DFT results

- AuZn$_3$ [P6$_3$/mmc]: r²SCAN V$_{zz}$(Au) -7.73 ×10²¹ V/m², (V$_{xx}$ − V$_{yy}$)/V$_{zz}$ at the Au site 0.00, size of the Au NMR quadrupolar coupling C$_Q$ 102 MHz, max. NQR freq. (Au) 51.1 MHz